| Formula | Symmetry | Case | Functional | Remark | Result |
|---|---|---|---|---|---|
| BaGe2VO6 | C2/c | - | r2SCAN+U | - | compression modulus 104 GPa |
| WNbGaS5 | Pm | - | r2SCAN+rVV10 | - | V/N 19.9 A^3/atom |
| SF2 | P42/mnm | - | diffusion Monte Carlo on cohesion (with LDA's fixed nodes, against r2SCAN+rVV10) | - | ΔE_coh (DMC − DFT) -0.26 eV atom⁻¹ |
| InTcNbSc | I-4m2 | - | DFT (r2SCAN) | - | mass per unit volume 7.81 g/cm³; cohesive energy per atom 4.65 eV atom⁻¹; N(E_F) 0.694 per eV per atom |
| LiAgF4 | Pbcm | - | DFT (r2SCAN) | - | formation energy from the elements -1.89 eV atom⁻¹ |
| Au2(O2)F6 | P-1 | - | r2SCAN+rVV10 | - | mass per unit volume 6.43 g/cm³; formation energy with respect to competing phases -5 meV atom⁻¹; cohesive energy per atom 2.81 eV atom⁻¹ |
| Mg2BaP2 | I4/mmm | compare: structure | PBEsol against the same structure | - | ΔE (PBEsol) with respect to the trial's reported lower-lying structure 31 meV atom⁻¹ |
| Pt3Ir3Zr2 (112) surface | Pmmm | - | DFT-PBEsol | - | surface energy γ 2.48 J m⁻² |
| YGaO2 | P31m | - | DFT (r2SCAN) | - | net magnetic moment μ 0.00 Bohr magnetons per atom |
| IrAlMgNaO6 | R3 | - | r2SCAN+rVV10 | - | formation energy from the elements -2.02 eV atom⁻¹ |
| Os3Mn4Tc | P-6m2 | - | DFT (r2SCAN) | - | net magnetic moment μ 0.00 Bohr magnetons per atom |
| Pd2Mg | Pnma | - | r2SCAN with the coupling to phonons | - | r2SCAN Sommerfeld coefficient 1.55 mJ/(mol K²) |
| Zn3CuMg | P63/mmc | - | DFT (r2SCAN) | - | net magnetic moment μ 0.00 Bohr magnetons per atom |
| As4Te4 | P21/c | (111) surface | r2SCAN+rVV10 | - | surface energy γ 0.18 J m⁻² |
| AgNaF2 | R-3m | - | G0W0 from HSE06 | - | minimum direct energy gap E_g from HSE06-based G₀W₀ 5.71 eV; E_g^dir − E_g (HSE06+G0W0) 0.47 eV |
| alpha-SnO | - | - | r2SCAN+rVV10 | with spin-orbit coupling | formation energy with respect to competing phases 45 meV atom⁻¹ |
| VMgN2 | R-3m | - | DFT-PBEsol | - | formation energy from the elements -1.08 eV atom⁻¹ |
| AlInSe2S | Cmc21 | - | r2SCAN+rVV10 | - | V/N 24.6 A^3/atom |
| Ti2VGa | Cmcm | - | DFT (r2SCAN) | - | mass per unit volume 5.72 g/cm³; formation energy with respect to competing phases -8 meV atom⁻¹; cohesive energy per atom 4.57 eV atom⁻¹; N(E_F) 0.64 per eV per atom |
| Ga2PtCaO5 | Pccn | - | DFT (r2SCAN) | - | mass per unit volume 6.96 g/cm³; formation energy with respect to competing phases 77 meV atom⁻¹; cohesive energy per atom 5.03 eV atom⁻¹ |
| Sb4Si2Te3 | P-3m1 | - | r2SCAN+D4 | - | rigidity modulus 19 GPa; Young's modulus E 47 GPa |
| RhMnLaO4 | P-1 | - | r2SCAN+U | - | mass per unit volume 7.16 g/cm³; formation energy with respect to competing phases 68 meV atom⁻¹; N(E_F) 0.19 per eV per atom |
| wurtzite BeTe | - | - | DFT (r2SCAN) | - | net magnetic moment μ 0.00 Bohr magnetons per atom |
| GaNiFe2 | P4/nmm | - | DFT (r2SCAN) | - | magnetization μ_0M (r2SCAN) 1.32 T |
| SnZnK2 | P63/mmc | - | r2SCAN+rVV10 | - | V/N 32.6 A^3/atom |
| Ti2Tl2O7 | Fd-3m | - | HSE06 with spin-orbit coupling | - | HSE06 direct–fundamental gap difference including SOC 0.30 eV; SOC-induced band gap narrowing (HSE06) -0.01 eV |
| K3DyF6 | R3m | - | DFT (r2SCAN) | - | mass per unit volume 3.11 g/cm³; formation energy with respect to competing phases 190 meV atom⁻¹ |
| Au3RhSb2 | P21/m | - | r2SCAN+rVV10 | - | V/N 19.8 A^3/atom |
| TaHfPd2Se6 | P2/m | - | r2SCAN+rVV10 | - | calculated band gap 0.00 eV |
| V3TiN4 | Cmmm | - | DFT (r2SCAN) | - | mass per unit volume 5.83 g/cm³; formation energy with respect to competing phases 73 meV atom⁻¹; cohesive energy per atom 6.16 eV atom⁻¹; N(E_F) 0.46 per eV per atom |
| Nb2ZrC2 | Immm | - | DFT (r2SCAN) | - | compression modulus 204 GPa |
| SnAgTe2 | Pmmn | - | r2SCAN+rVV10 | - | rigidity modulus 25 GPa; Young's modulus E 66 GPa |